Simulation summary

Q: What does r²SCAN+rVV10 give for perovskite-type SrZrO3 co-doped on the Zr sublattice with 1 Al and 1 Nb per 8 formula units (most stable configuration found, cell and ions fully relaxed, P-1 symmetry) (remark: not checked against measurements)?
A: The mean bond length of Sr is 2.705 Å, the shortest bond of Sr is 2.485 Å, the effective coordination number of Sr is 8.8, the largest displacement of Sr from its ideal site is 0.18 Å, the mean bond length of Zr is 2.086 Å and the shortest bond of Zr is 2.060 Å.